First-principles data

KLaTi2O6 (space group Pmm2) by PBE0 → calculated E_gap 4.08 eV
GeSi5 (space group #12), [010] axis strained by -4.5%, remaining dimensions unchanged by LDA (remark: doubtful) → strain energy 25.26 meV atom⁻¹
HfZrTi2S8 (space group Amm2) by PBE (remark: doubtful: the gap is so narrow that the bands may be inverted) → CBM effective mass 0.13 m_e
LiPd2Mg (space group #225) by rev-vdW-DF2 → formation enthalpy -0.58 eV/atom
V2CrTa3C6 (space group #12), biaxial ε∥ = +0.8%, (100) plane by PBEsol → V/N 10.0 A^3/atom
MnNiF4 (space group #65) by PBEsol (remark: not the ground state) → volumetric mass density 4.393 g/cm³, mean nearest-neighbour distance 2.017 Å, cell parameter a 6.685 Å, b-axis length 6.734 Å, lattice parameter c 3.185 Å, average of the 6 shortest interatomic distances from the Mn site 2.098 Å
Pb4Te3Se (space group Pm-3m), -2% uniaxial strain along [110] by PET-MAD-S 1.6 (machine-learned potential) → V/N 33.7 A^3/atom
TaAs (space group #225) by PBEsol → V/N 17.7 A^3/atom